| compound | space group | functional | remark | largest local d moment surviving at long times in the paramagnet [μB] | largest instantaneous d-shell moment m_inst [μB] |
|---|---|---|---|---|---|
| Fe2Pt3Mn2 | C2/m | PBEsol+DMFT | not the ground state | 3.678 | 3.823 |